r2SCAN+D3(BJ) gives an atomically thin sheet of arsenic triselenide [C2/m] (number of layers: 1) an avg. NN distance rNN of 2.471 Å, a height difference Δz between the highest and lowest atoms of 5.923 Å, a length of lattice vector a of 3.720 Å and a b of 9.530 Å.
PBEsol predicts that a neutral In-on-Al antisite (site 1 of 2) in In4GaAl3Sb8 [Fmm2] (32-atom cell, from the pure elements) (remark: doubtful: it relaxed to a cell whose proportions differ from the given one's by over 8%) has a formation energy of 0.08 eV.
r2SCAN gives a Si substitutional on Ge (9-fold site) in Y2Sc4Ge3O2 [I4/mmm] (with 8.33% silicon) a length of lattice vector a of 4.257 Å, a c-axis lattice parameter of 22.87 Å, a doped-site bond distance d_avg, averaged over the 9 nearest neighbours of 3.022 Å and a relative change in volume per atom of -0.122 %.
HSE06 gives Ag3Cu [R-3m] a mean density of states in a window of roughly ±0.2 eV centred on EF of 0.230 states/eV per atom and a Fermi-surface average of vF of 15.05 10⁵ m/s.
AM05 predicts that ordered Sr0.75Ca0.25S (1 1 0) [P4/mmm] (8.8 Å slab) (remark: doubtful: it includes the strain energy of another functional's geometry) has a specific surface energy of 0.45 J/m².
HSE06 predicts that a neutral Nb vacancy in Sr2LaNbN4 [Pmn21] (32-atom cell) has a mean radial shift ⟨Δr⟩ of the defect's first neighbours (negative if inward) of 0.385 Å and a max. displacement of host atoms of 0.684 Å.
rVV10 predicts that a Bi substitutional on Se (site 6 of 9) in Ti2Sn3SSe9 [P1] (substituted fraction x = 1/18) (remark: doubtful: a label or description may not fit the structure that was computed) has a doped-site bond distance d_avg, averaged over the 3 nearest neighbours of 2.823 Å.
HSE06+D3(BJ) gives an atomically thin sheet of TaSn4S5Se5 [Cm] (number of layers: 1) a mean density of states in a window of roughly ±0.2 eV centred on EF of 0.091 states/eV per atom.
HSE06 predicts that a neutral Te vacancy (site 3 of 3) in ordered Mg0.25Hg0.75Te [Pmn2_1] (32-atom host supercell, chemical potentials taken from the elemental phases) (remark: doubtful: it includes the strain energy of another functional's geometry) has a formation energy of 1.74 eV.
r2SCAN gives Sc4CSe3 [I4/mmm] a mean density of states in a window of roughly ±0.4 eV centred on EF of 0.412 states/eV per atom, a G_VRH of 61.16 GPa, an isotropic Young's modulus in the Voigt–Reuss–Hill (VRH) scheme of 150.0 GPa, an elastic modulus C11 of 223.5 GPa, an elastic modulus C12 of 34.34 GPa and an elastic modulus C13 of 39.31 GPa.
PBEsol gives a W substitutional on Hf in HfCoSi [Pnma] (substituted fraction x = 1/8) a mean density of states in a window of roughly ±0.4 eV centred on EF of 0.631 states/eV per atom.
HSE06 gives In2B2PAs3 (0 1 0) [Cm] (3.7 Å slab) a calculated band gap of 1.88 eV.